LAK on r2SCAN geometries predicts that an O atom (bonded to 1 In, 1 Ga and 2 Zn; to 1 In, 1 Ga and 1 Zn without the defect; 3.11 Å from the defect) at an O vacancy holding two H (charge 0; as two H on metals; the missing O was bonded to 1 In, 1 Ga and 1 Zn; nearest metals Zn at 2.1 Å, In at 2.1 Å, Zn at 2.7 Å, Ga at 3.0 Å and Ga at 3.1 Å) in amorphous InGaZnO4 (cooled at 3 K/ps) (remark: such values missed their lab check; a learned potential made the glass) has a ¹⁷O quadrupole coupling C_Q (eQV_zz/h) of 3.94 MHz.